First-principles data

Task: estimate the BEEF-vdW on rev-vdW-DF2 geometries result for an ordered monolayer of the thiol C2H6S (R-SH → RS* + ½ H2, R = ethyl) on bare Cu(100) (3.94 molecules per nm², 1 per cell) (remark: this kind of calculation missed its lab check; without the metal adatoms that real thiolates bind; such changes were mostly too negative).
Answer: Φ_coated − Φ_uncoated -1.61 eV